{"compound": "ordered In0.5Al0.5P", "space_group": "P-4m2", "system": "substitutional ruthenium on the indium site (RuIn)", "method": "r2SCAN", "remark": "this charge state isn't settled", "nearest-neighbor Ru-P distance (charge state -1) [Å]": 2.31, "distance of the Ru atom from the lattice site, charge -1 [Å]": 0.01, "nearest-neighbor Ru-P distance (charge state -2) [Å]": 2.35, "distance of the Ru atom from the lattice site, charge -2 [Å]": 0.02}